With r2SCAN, we obtain for Cd1 Mg1 S2 (P4/mmm) a calculated VBM–CBM gap of 0.71 eV. Calculations on the (100) surface plane of In2 N5 Sc2 Y1 (C2/m) (d_slab = 9.5 Å) with SevenNet-0 (machine-learned potential) yield a surface energy σ of 1.56 J/m².